DFT results

Crystal & Space group & Functional & Remark & Result \\
\hline
Sr4Cd2As2Se3 & P63/mmc & r2SCAN+rVV10 & - & incompressibility 50 GPa \\
Li$_{2}$PtSn & #216 & r2SCAN & - & incompressibility 88 GPa \\
chalcopyrite BeSiAs$_{2}$ & - & r2SCAN & - & formation enthalpy -0.30 eV/atom \\
double perovskite Sr$_{2}$InTaO$_{6}$(111) & - & r2SCAN & perhaps lowered by a distortion & surface energy per unit area 1.34 J m-2 \\
ZrAuZn(10$\bar{1}$2) & #194 & r2SCAN & - & surface energy per unit area 1.50 J m-2 \\
Ba$_{4}$GeTe$_{2}$ & #122 & r2SCAN+rVV10 & - & G 18 GPa; Young's modulus E 45 GPa \\
KScSe2 & P63/mmc & HSE06 & - & volume per atom 26.2 A^3/atom \\
Sc3Si2S & Pmmn & r2SCAN & - & net spin moment 0.00 μ_B/atom \\